First-principles data

F6 H1 Hg1 Li2 (No. 12), (100) surface plane, film 11.2 angstroms in thickness / HSE03+SOC / valence band maximum below the vacuum level: 8.10 eV
ordered AlSb0.5P0.5 (No. 115) / DFT (r2SCAN) / v_t (polycrystal): 3.412 km s⁻¹ / Debye temperature (elastic): 387.8 K
ScNi4As2 (P42/mnm), Zr substituting for Sc, 1 in 4 / DFT-PBEsol / ΔE_sub: 0.18 eV
Mg2 Rh2 Si1 (No. 127), (100) surface plane, film 6.1 angstroms in thickness / DFT (r2SCAN) / E_surf: 1.92 J m-2
Rb2AgCl7 (C2/m) / PET-MAD-S 1.6 (machine-learned potential) / compression modulus: 13 GPa
K1 N2 Ta1 (No. 122), neutral V_K defect, 32-atom cell, μ_i = μ_i(pure element) / MACE-MPA-0 (machine-learned potential) / ΔE_f: 1.90 eV
N5 Nb7 Ta1 (No. 38), neutral V_Nb defect (site 4 of 4), 26-atom cell, μ_i = μ_i(pure element) / hybrid DFT (HSE06) (remark: doubtful: it includes the strain energy of another functional's geometry) / ΔE_f: 2.54 eV
Ge7 S2 Se2 Te3 (No. 8), neutral V_Se defect (site 1 of 2), 56-atom supercell / DFT (r2SCAN) / average nearest-neighbor outward relaxation at the defect site: -0.107 angstrom / largest displacement of a host atom: 0.733 angstrom
lithium chromium diphosphate (No. 4) / hybrid DFT (HSE06) / theoretical widest DOS gap near the Fermi level E_F: 4.659 eV / theoretical energy gap between occupied and unoccupied states: 4.659 eV / maximum local spin moment: 2.590 μB
ZnMoF6 (C2/m), sheet, 2 layers / HLE17 / net spin moment: 0.25 μB per atom
Hf1 Se3 Ta1 Te1 (No. 156), neutral V_Se defect (site 1 of 3), 24-atom supercell / BEEF-vdW / density of states within about 0.4 eV of the Fermi energy: 0.535 states/eV per atom
Mo1 S2 Se2 Sn1 (No. 1) / HISS / density of states within about 0.4 eV of the Fermi energy: 0.198 states/eV per atom
Ir12NiRu3 (Immm) / DFT (r2SCAN) / crystal density: 19.84 g/cm3 / ⟨d_NN⟩: 2.685 angstrom / cell parameter a: 5.404 angstrom / unit-cell parameter b: 7.632 angstrom / cell length c: 10.83 angstrom / average distance d_avg from Ni to the 12 nearest atoms: 2.705 angstrom
CsCdCl2Br (P4/mmm), S substituting for Cl, 1 in 12 / DFT-PBEsol / cell parameter a: 5.229 angstrom / cell length c: 5.462 angstrom / doped-site bond distance d_avg, averaged over the 2 nearest neighbours: 2.542 angstrom / per-atom volume change ΔV/V_0: 0.404 %
F1 Mo1 Na1 O3 (No. 11) / DFT (r2SCAN) / shortest interatomic contact: 1.697 angstrom
ordered Hg0.25Zn0.75Se (No. 156), (11-20) surface plane, film 10.1 angstroms in thickness / hybrid DFT (HSE06) / theoretical energy gap: 2.14 eV
As2 In5 N2 P1 (No. 44), neutral V_N defect, 30-atom supercell / DFT (LDA) / density of states within about 0.4 eV of the Fermi energy: 0.165 states/eV per atom
In4Ga4SiP5Sb2 (P3m1), far pair / WC (remark: doubtful: it includes the strain energy of another functional's geometry) / pair interaction energy (negative = attractive): -0.466 eV
Ba2Sc2Cu2Te3Se3 (Cm) / DFT (r2SCAN) / effective mass of electrons: 0.70 m₀
Hf1 S3 Se3 Sn2 (No. 146), ultrathin sheet, number of layers: 1 / HSE06+D3 (remark: doubtful) / EA: 5.41 eV
Mg3 Mo1 N3 (No. 63), (001) surface plane, film 4.4 angstroms in thickness / PBEsol+DMFT / theoretical energy gap: 0.25 eV
Ag1 Ga2 Se4 (No. 111), Au_Ag defect, 1 of 4 replaced / r2SCAN+rVV10 / density of states within about 0.4 eV of the Fermi energy: 0.411 states/eV per atom
Bi1 La2 Sb1 Sc2 (No. 107), (100) surface plane, film 9.0 angstroms in thickness / AM05 / density of states within about 0.2 eV of the Fermi energy: 1.519 states/eV per atom
Pb1 Sn1 Ta6 (No. 210) / BEEF-vdW / density of states within about 0.4 eV of the Fermi energy: 0.973 states/eV per atom
Au7 Ga2 Zn2 (No. 44) / DFT (r2SCAN) / cell parameter a: 4.212 angstrom / unit-cell parameter b: 12.54 angstrom / cell length c: 7.023 angstrom / crystal density: 14.76 g/cm3 / ⟨d_NN⟩: 2.670 angstrom / shortest interatomic contact: 2.638 angstrom
KNaC2 (Pnma), (010) surface, 13.6 Å film / DFT (LDA) / theoretical energy gap: 3.56 eV
Ag1 Ga1 Sr2 (No. 38) / MACE-MPA-0 (machine-learned potential) (remark: doubtful: it relaxed to a cell whose proportions differ from the given one's by over 8%) / compression modulus: 24 GPa
Cd3InAlO6 (R3m), neutral Cd vacancy (site 1 of 3), 33-atom cell, from the pure elements / r2SCAN+rVV10 / ΔE_f: 5.54 eV
Cu2 O1 Ti3 (No. 213) / MACE-MPA-0 (machine-learned potential) / formation enthalpy: -1.01 eV per atom
ordered Ta7W0.5Mo0.5 (No. 123), neutral W_Ta defect (site 4 of 5), 32-atom supercell / r2SCAN+SOC / density of states within about 0.4 eV of the Fermi energy: 1.158 states/eV per atom
diindium selenide (No. 164), Cd_In defect, 1 of 18 replaced / DFT (r2SCAN) / cell parameter a: 4.147 angstrom / cell length c: 5.489 angstrom / doped-site bond distance d_avg, averaged over the 6 nearest neighbours: 3.005 angstrom / per-atom volume change ΔV/V_0: -1.538 %
Mg3Y3Ir2Au (P-62m), (10-10) surface, 6.4 Å film / r2SCAN+SOC (remark: doubtful: it includes the strain energy of another functional's geometry) / E_surf: 1.33 J m-2